We ran DFT (PBEsol) on orthorhombic Hf2Ti4SiGeO16 [I222] (remark: doubtful) and found that its direction-averaged hole mass mh (harmonic mean) is 1.990 m0. We ran PET-OMAD-S (machine-learned potential) on cubic Cd4TeSe3 [P-43m] and found that its maximum zone-centre vibrational frequency of the computational cell is 176.5 cm^-1 and its energy relative to the composition-weighted average of CdTe and CdSe in their F-43m forms is 10.82 meV per atom. When the (11-20) surface of rhombohedral InGa2Al2As5 [R3m] (8.1 Å film) is calculated with DFT (PBEsol), the average nearest-neighbor distance ⟨dNN⟩ is 2.463 Å, the film thickness (nucleus to nucleus) is 7.147 Å and the minimum nearest-neighbour distance is 2.434 Å. When monoclinic In2AlGaSe2Te2 [Pm] is calculated with PBE+D3(BJ), the average volume per atom is 29.5 Å3/atom. When the point defect C_N in rhombohedral InGaNAs [R3m] (25% C) is calculated with DFT-LDA, the density of electronic states g(E) within roughly 0.4 eV on either side of the Fermi level is 0.239 states/eV per atom. We ran r2SCAN meta-GGA on the (11-20) surface of wurtzite ZnSe [P63mc] (8.0 Å film) and found that its electron affinity χ is 3.45 eV. In experiments on ZnSe (cubic, F-43m), the electron affinity is 4.09 eV. We ran DFT (PBEsol) on the (11-20) surface of alpha-CTa2 [P-3m1] (4.6 Å film) and found that its surface formation energy is 3.71 J m⁻². We ran DFT (PBE) on the point defect Mn_Cd (next to 4 S) in trigonal HgCd2S2Se [P3m1] (1 in 8) (remark: doubtful) and found that its net spin magnetization integrated over the cell is 4.991 μ_B. When the (11-20) surface of rhombohedral VGe2Sb [R3m] (5.5 Å film) is calculated with DFT-LDA, the workfunction is 4.37 eV. When the (0001) surface of alpha-Ga2O3 [R-3c] (4.5 Å film) is calculated with PBE0@PBE, the calculated smallest direct gap is 4.695 eV. As measured, bulk Ga2O3 (corundum, R-3c) has a smallest direct gap of 5.32 eV. When Sb substituting for Ge (site 2 of 5) in SnGe4 [I-4m2] (12.5% Sb) is calculated with AM05, the density of electronic states g(E) within roughly 0.4 eV on either side of the Fermi level is 0.296 states/eV per atom. We ran PBEsol+D3(BJ) on the (100) surface of tetragonal Hg2MgSeTe2 [I-4m2] (6.9 Å film) and found that its calculated smallest direct gap is 0.810 eV. We ran SCAN on monoclinic SnSi7C8 [Cm] and found that its calculated largest eigenvalue gap in the neighborhood of the Fermi level is 1.951 eV and its calculated E_LUMO − E_HOMO is 1.951 eV. When monoclinic GdGaO3 [C2/m] is calculated with SevenNet-0 (machine-learned potential), the compression modulus is 137 GPa. We ran DFT (PBE) on cubic Ag4Br3Cl [Pm-3m] and found that its compression modulus is 40 GPa. When the (001) surface of rock-salt MgSe [Fm-3m] (10.9 Å film) is calculated with SCAN (remark: doubtful: it includes the strain energy of another functional's geometry), the surface formation energy is 0.40 J m⁻².